First-principles data

According to PET-OMATPES scaled to r2SCAN, in a cluster expansion on structures that the potential relaxed and DFT didn't, orthorhombic ScNiAl2 in Cmcm, #63 (pair: Al Ni) (remark: or higher) has an order–disorder transition temperature from an MLIP-based cluster expansion scaled to DFT of 4000 K and a complete disordering temperature (MLIP-based cluster expansion, scaled to DFT) of 4000 K. At the PET-OMATPES scaled to r2SCAN, in a cluster expansion on structures that the potential relaxed and DFT didn't level, L21 Co2NbAl (pair: Al Nb) (remark: or higher) shows an order–disorder transition temperature from an MLIP-based cluster expansion scaled to DFT of 4000 K and a complete disordering temperature (MLIP-based cluster expansion, scaled to DFT) of 4000 K.